Computed values

zinc at the [1-10] tilt Σ3 (111) symmetric coincidence-site-lattice grain boundary in BCC Mo, Γ = 1/0.69 atoms/nm² by r²SCAN (remark: only its sign was checked against measurements) -> Rice-Wang change in work of separation per solute atom, solute at its most stable site on either fracture surface (negative if embrittling) -0.77 eV, W_sep(segregated) − W_sep(clean), solute at the lowest-energy site on either fracture surface -0.18 J/m^2
O at the Ru(0001)/bilayer graphene coincidence interface, solute coverage of one atom per 0.82 nm², surface unit cells matched 13:16, relative rotation 13.9°, -1% and -1% strain on graphene by r2SCAN+rVV10 (remark: the same calculation in r2SCAN missed its lab check; an idealized interface, with no sites tried inside the graphene) -> change in ideal cleavage energy per impurity atom with the impurity staying on graphene (Rice–Wang, negative if weakening) 2.90 eV, change in the work of separation per area (solute on the graphene fracture surface) 0.57 J/m²